Computed values

formula	symmetry	case	method	result
TlPF6	R-3m	-0.8% biaxial strain in the (0001) plane	DFT (r2SCAN)	strain energy per atom 0.294 meV per atom; mean biaxial stress (tension positive) -0.417 GPa
zinc germanium nitride	R$\bar{3}$m	+1% biaxial strain parallel to (10$\bar{1}$0)	DFT (r2SCAN)	strain energy per atom 2.643 meV per atom; mean biaxial stress (tension positive) 4.459 GPa
AlGa$_{5}$P$_{2}$As$_{4}$	R3	[1$\bar{1}$00] axis strained uniaxially by +3.6%	DFT (LDA)	strain energy per atom 10.06 meV per atom; tension-positive uniaxial stress 4.075 GPa
tetragonal platinum monosulfide	-	[100] axis strained uniaxially by -1%	DFT (r2SCAN)	strain energy per atom 0.966 meV per atom; tension-positive uniaxial stress -1.655 GPa